Calculated properties

Calculations on In1 S1 Se1 Tl1 (space group P4/mmm) (+3.6% biaxial strain in the (100) plane, other dimensions held) with PET-MAD-S 1.6 (machine-learned potential) yield an E_strain of 22.13 meV/atom and a direction-averaged in-plane stress σ_ip (positive for tension) of 3.674 GPa.
With PET-OMat-S (machine-learned potential), we obtain for Hf2 N4 Ti1 V1 (space group P4mm) (-3.6% uniaxial strain along [100]) an E_strain of 15.72 meV/atom and an axial stress under uniaxial loading (tensile positive) of -13.10 GPa.
With GGA-PBEsol, we obtain for orthorhombic lead fluoride (+1% biaxial strain in the (010) plane) an E_strain of 0.736 meV/atom and a direction-averaged in-plane stress σ_ip (positive for tension) of 0.726 GPa.
Calculations on O3-NaScO2 (space group R-3m) (+2.4% uniaxial strain along [0001], other dimensions held) with PET-MAD-S 1.6+D3(BJ) (machine-learned potential) yield an E_strain of 3.719 meV/atom and an axial stress under uniaxial loading (tensile positive) of 4.203 GPa.